First-principles data

* Hf5NiSb3 (space group P63/mcm): r2SCAN meta-GGA atomic volume 19.9 Å3/atom
* ScHfCN (space group P4/mmm, #123): r2SCAN meta-GGA atomic volume 12.0 Å3/atom